Computed values

When CuAgGa4As2Te4 (C222) (at 4 GPa) is calculated with hybrid DFT (HSE06), the lattice parameter a is 5.799 angstrom, the b-axis length is 18.06 angstrom, the c lattice constant is 5.801 angstrom, the mass density is 6.071 g/cm³, the mean nearest-neighbour (NN) spacing is 2.500 angstrom and the d_min(Ga–first shell) is 2.444 angstrom.